Calculated properties

1. KTlCd2F4Cl2 in I4mm, at 1 GPa: PBEsol (remark: without LO-TO splitting) highest Γ-point phonon frequency 431 1/cm
2. gamma-MoC in P-6m2, +1% biaxial strain in the (0001) plane: PBEsol (remark: without LO-TO splitting) highest Γ-point phonon frequency 600 1/cm
3. monoclinic HfTi$_{2}$PtS$_{8}$ in C2/m, #12: r2SCAN (remark: without LO-TO splitting) highest Γ-point phonon frequency 353 1/cm
4. Zn4SSe2Te in Pmm2: PBEsol (remark: without LO-TO splitting) highest Γ-point phonon frequency 286 1/cm
5. CsSiO6I in P312: r2SCAN (remark: without LO-TO splitting) highest Γ-point phonon frequency 769 1/cm
6. LuCuSn in P63mc: HSE06 (remark: without LO-TO splitting) highest Γ-point phonon frequency 185 1/cm
7. tetragonal Na$_{2}$CdSiSe$_{4}$ in I-42m, #121: N12 (remark: without LO-TO splitting) highest Γ-point phonon frequency 406 1/cm
8. MgPdCuGa in F-43m: HSE06 (remark: without LO-TO splitting) highest Γ-point phonon frequency 277 1/cm
9. hexagonal La$_{2}$Pd$_{2}$GeAs in P-6m2, #187, under 2 GPa: PBEsol (remark: without LO-TO splitting) highest Γ-point phonon frequency 222 1/cm
10. Mg2Cd2STe3 in Cm, -1.2% biaxial strain in the (001) plane: r2SCAN (remark: without LO-TO splitting) highest Γ-point phonon frequency 289 1/cm
11. triclinic LuO$_{2}$ in P-1, #2, fixed YO$_{2}$ cell: r2SCAN (remark: without LO-TO splitting) highest Γ-point phonon frequency 1005 1/cm
12. triclinic Ti$_{4}$Ta$_{4}$CrMo in P-1, #2, (001) plane strained biaxially by -2.4%: PET-MAD-S 1.6 (machine-learned potential) (remark: without LO-TO splitting) highest Γ-point phonon frequency 267 1/cm
13. hexagonal YSi$_{2}$ in P6/mmm, #191: PET-MAD-S 1.6 (machine-learned potential) (remark: without LO-TO splitting) highest Γ-point phonon frequency 399 1/cm
14. Rb4SSe in P4/mmm, +1% biaxial strain in the (001) plane: GAM (remark: without LO-TO splitting) highest Γ-point phonon frequency 145 1/cm
15. SrCuNiZn2 in Cmcm, on the lattice of SrNiAuZn2: r2SCAN (remark: without LO-TO splitting) highest Γ-point phonon frequency 180 1/cm
16. tetragonal BaRhIrSi$_{2}$ in I-4m2, #119: PBEsol (remark: without LO-TO splitting) highest Γ-point phonon frequency 372 1/cm
17. Lu2TeS in R3m: BEEF-vdW (remark: without LO-TO splitting) highest Γ-point phonon frequency 285 1/cm
18. rhombohedral Mo$_{2}$N in R-3m, #166, under 8 GPa: AM05 (remark: without LO-TO splitting) highest Γ-point phonon frequency 670 1/cm
19. orthorhombic HfSeH$_{2}$ in Pmn2$_{1}$, #31, -1% uniaxial deformation along [100]: r2SCAN (remark: without LO-TO splitting) highest Γ-point phonon frequency 1465 1/cm
20. cubic LiTiPtAl in F-43m, #216: PET-OMat-S (machine-learned potential) (remark: without LO-TO splitting) highest Γ-point phonon frequency 424 1/cm
21. stibnite Sb2S3 in Pnma, +1.5% biaxial strain in the (001) plane: rVV10 (remark: without LO-TO splitting) highest Γ-point phonon frequency 310 1/cm
22. monoclinic Mn$_{3}$HgTe$_{4}$ in Pm, #6: r2SCAN (remark: not the ground state; without LO-TO splitting) highest Γ-point phonon frequency 187 1/cm
23. SrYCuSe3 in Cmcm: PET-MAD-S 1.6 (machine-learned potential) (remark: without LO-TO splitting) highest Γ-point phonon frequency 214 1/cm
24. monoclinic HgZnCdSe$_{3}$ in Cc, #9, -1% uniaxial deformation along [010]: PBEsol (remark: without LO-TO splitting) highest Γ-point phonon frequency 212 1/cm